Calculated properties

When substitutional S on the C site complexed with substitutional vanadium on the Si site in 4H-SiC (4H polytype, charge +2, spin 1/2, on the quasi-cubic site of C and the quasi-cubic site of Si, about Cs symmetry, nucleus: C with 4 Si at 1.86 to 1.89 Å, 4.01 Å from the atom with the most spin, mean of 2 alike) is calculated with PBEsol on HSE06 geometries, the ¹³C isotropic hyperfine parameter a_iso is 10.2 MHz, the anisotropic ¹³C HFC A_aniso (A∥ = A_iso + 2A_aniso) is 1.21 MHz and the integrated spin magnetization in the atom's Voronoi volume is 0.011 electrons. When Co on C's site in C in Fd-3m (charge -1, spin 1, about C3v symmetry, nucleus: C with 4 C at 1.52 to 1.55 Å, 3.91 Å from the atom with the most spin, mean of 6 alike) is calculated with r2SCAN on HSE06 geometries (remark: in a test radical the isotropic part was over 25% off the all-electron value), the ¹³C isotropic hyperfine parameter a_iso is 14.3 MHz and the anisotropic ¹³C HFC A_aniso (A∥ = A_iso + 2A_aniso) is 1.39 MHz.